r²SCAN gives the (01-15) surface of Tl2BaTe2O8 [R-3m] (remark: perhaps lowered by a distortion) a specific surface energy of 0.26 J m-2.

r²SCAN gives the (310) Be1 Co1 Mn2 surface [P42/mnm, no. 136] a specific surface energy of 2.17 J m-2.

r²SCAN predicts that the (710) Cu4 Li2 Na4 Si1 Te7 surface [C2221, no. 20] has a specific surface energy of 0.31 J m-2.

r²SCAN predicts that the (210) Pb1 Pd1 Se1 surface [P213, no. 198] has a specific surface energy of 0.56 J m-2.

r²SCAN predicts that the (001) Cu1 Ir1 Nb1 surface [Pnma, no. 62] has a specific surface energy of 2.48 J m-2.

r²SCAN predicts that the (104) Fe3 Mn1 V4 surface [P4/mmm, no. 123] has a specific surface energy of 2.61 J m-2.

r²SCAN predicts that the (111) Al4 Cu1 Ni3 surface [P4/mmm, no. 123] (no spin) has a specific surface energy of 1.75 J m-2.

r²SCAN predicts that the (101) surface of SrCaSi [Pnma] has a specific surface energy of 0.75 J m-2.

r2SCAN+rVV10 predicts that the (001) Cs1 Eu1 F7 Y1 surface [Cm, no. 8] (remark: may be polar) has a specific surface energy of 0.56 J m-2.

r²SCAN gives the (110) B3 beryllium sulfide surface a specific surface energy of 0.71 J m-2.

r2SCAN+rVV10 gives the (1-11) surface of Cu7Ge8Sb5S24 [P1] (remark: may be polar) a specific surface energy of 0.47 J m-2.

r²SCAN gives the (221) L12 Co3Pt surface a specific surface energy of 2.27 J m-2.

r²SCAN gives the (110) B3 Na3 O8 Si1 surface [P-4, no. 81] a specific surface energy of 1.82 J m-2.

r²SCAN predicts that the (001) Mg1 N2 Zr1 surface [I41/amd, no. 141] has a specific surface energy of 1.30 J m-2.

r²SCAN predicts that the (100) surface of Ti2VAl [Cmcm] has a specific surface energy of 2.13 J m-2.

r2SCAN+rVV10 gives the (001) surface of Y2Rh3AuHg2 [Pm] a specific surface energy of 1.40 J m-2.

r²SCAN predicts that the (100) surface of Cu2RhIrRe2S8 [I-4] (remark: may be polar) has a specific surface energy of 0.90 J m-2.

r2SCAN+rVV10 gives the (0001) B7 Cl6 Co1 Mn1 Mo4 N7 Ni1 S6 Se2 surface [P-3, no. 147] a specific surface energy of 0.11 J m-2.

r²SCAN gives the (10-1) N2 O2 W1 Zr1 surface [P21, no. 4] (remark: perhaps lowered by a distortion) a specific surface energy of 1.45 J m-2.

r²SCAN gives the (021) Ni6 Ta1 W1 surface [Pmm2, no. 25] (no spin) a specific surface energy of 2.72 J m-2.

r²SCAN gives the (100) surface of Co2TiIn [Fm-3m] a specific surface energy of 2.39 J m-2.

r2SCAN+D4 predicts that the (100) surface of Li2HgCdBi2 [P21/m] has a specific surface energy of 0.29 J m-2.

r2SCAN+rVV10 gives the (112) Cs2 Mg1 Te2 surface [P-4m2, no. 115] a specific surface energy of 0.21 J m-2.

r²SCAN gives the (201) B9 Be1 H3 O16 surface [P1, no. 1] a specific surface energy of 0.59 J m-2.